Computed values

r²SCAN+SOC predicts that electrons in MgZrN2 in I41/amd (remark: The undoped crystal's own electrons and holes change the coefficient by 10 μV/K or more up to 10¹⁸ per cm³ at 900 K, and the second set's often at heavier doping and lower temperature too. Those values hang on the gap, and on giving electrons and holes the same relaxation time. r2SCAN usually makes a gap too narrow. HSE06 gives these bands a gap of 1.57 eV) has a maximum S²σ/τ at 300 K of 3.5 ×10¹⁰ W/(m K² s), a maximum S²σ/τ at 600 K of 9.6 ×10¹⁰ W/(m K² s) and a maximum S²σ/τ at 900 K of 17 ×10¹⁰ W/(m K² s).